According to LDA, CsGeSbI$_6$ (P312, #149) (remark: doubtful: it relaxed to a cell whose proportions differ from the given one's by over 8%) has a mean atomic volume of 44.3 Å³ per atom. According to GGA-PBEsol, GaAlAu$_4$Mg$_2$Ca$_2$ (C222, #21) ((010) in-plane biaxial strain of -1.5%) has a minimum optical phonon frequency ω$_{min}$ at the Γ point (imaginary modes negative) of 37.43 cm⁻¹. According to LDA, inverse Heusler GaNiFe$_2$ has a computed band gap of 0.00 eV. At the LDA level, Mo$_2$W$_2$S$_7$Se (P3m1, #156) shows a computed min. direct gap of 1.273 eV. According to rVV10, Al$_2$IBr (C2/m, #12) (in the Ga$_2$IBr lattice) has a minimum optical phonon frequency ω$_{min}$ at the Γ point (imaginary modes negative) of -31.48 cm⁻¹. At the GGA-PBEsol level, KRbSe (P4/nmm, #129) shows an effective mass of electrons of 0.27 m₀. At the HSE level, MgZnSe2 (Pna21) shows an effective mass of electrons of 0.17 m₀. According to r²SCAN, CdMgSe$_2$ (P2$_1$/m, #11) (remark: without LO-TO splitting) has a highest-frequency Γ mode without LO–TO splitting of 309 cm⁻¹.